Calculated properties

1. gas-phase dissociative ionization e⁻ + IrMe(CO)4 → IrMe(CO)3 + CO⁺ + 2 e⁻: B2GP-PLYP-D3(BJ)//ωB97X-D3(BJ) (remark: not checked against measurements) 0 K thermochemical limit for the reaction 15.00 eV
2. gas-phase DEA reaction BHBr + e⁻ → BH + Br⁻: PBE0-D3(BJ)//ωB97X-D3(BJ) (remark: not checked against measurements) 0 K thermochemical limit for the reaction 0.74 eV
3. gas-phase dissociative electron attachment e⁻ + SiMe3(nPr) → SiMe3⁻ + nPr: PBE0-D3(BJ)//ωB97X-D3(BJ) (remark: not checked against measurements) 0 K thermochemical limit for the reaction 2.89 eV
4. polar dissociation of an isolated Hf(O)H₂ molecule by electron impact to isomerized Hf(O)H⁺ and H⁻: B2GP-PLYP-D3(BJ)//ωB97X-D3(BJ) (remark: not checked against measurements) 0 K thermochemical limit for the reaction 9.88 eV
5. F⁻ + CHI⁺ ion-pair channel of gas-phase CHFI under electron impact: CCSD(T)//ωB97X-D3(BJ) (remark: not checked against measurements) 0 K thermochemical limit for the reaction 9.92 eV
6. gas-phase dissociative electron attachment e⁻ + (COF)2 → FCO⁻ (much stretched) + FCO, parent molecule: oxalyl fluoride: B2GP-PLYP-D3(BJ)//ωB97X-D3(BJ) (remark: not checked against measurements) 0 K thermochemical limit for the reaction 1.24 eV
7. gas-phase dissociative electron attachment e⁻ + BiMe3 → BiMe2 + CH3⁻: B2GP-PLYP-D3(BJ)//ωB97X-D3(BJ) (remark: not checked against measurements) 0 K thermochemical limit for the reaction 2.16 eV
8. dissociative electron ionisation of isolated SiH(CF₃) to Si(CF₃)⁺ + H + 2e⁻ (cation rearranged): r2SCAN-D4//ωB97X-D3(BJ) (remark: not checked against measurements) 0 K thermochemical limit for the reaction 9.88 eV
9. gas-phase dissociative ionization e⁻ + AlCpH2 → AlH2 + Cp⁺ + 2 e⁻: CCSD(T)//ωB97X-D3(BJ) (remark: not checked against measurements) 0 K thermochemical limit for the reaction 11.81 eV
10. gas-phase dissociative ionization e⁻ + InMe2(NH2) → InMe2⁺ + NH2 + 2 e⁻: CCSD(T)//ωB97X-D3(BJ) (remark: not checked against measurements) 0 K thermochemical limit for the reaction 9.17 eV
11. the gas-phase ion-pair formation e⁻ + HfCp(OMe) → HfCp⁺ + OCH3⁻ + e⁻: B2GP-PLYP-D3(BJ)//ωB97X-D3(BJ) (remark: not checked against measurements; a ground state's spin is unsure) 0 K thermochemical limit for the reaction 9.82 eV
12. gas-phase dipolar dissociation e⁻ + MnCl(CO) → MnCl⁻ + CO⁺ + e⁻: ωB97M-V//ωB97X-D3(BJ) (remark: not checked against measurements) 0 K thermochemical limit for the reaction 13.27 eV